NaNbO2 [R3m, no. 160]
functional: PBEsol
softest optical mode frequency at q = 0 (negative if unstable): 167.5 cm⁻¹
mean high-frequency relative permittivity: 7.917
κl,avg (300 K): 27.18 W/m-K
in-plane (⊥ c) lattice thermal conductivity at 300 K: 36.89 W/m-K
c-axis phonon thermal conductivity κph at T = 300 K: 7.755 W/m-K
κl,avg (300 K, no isotope scattering): 27.20 W/m-K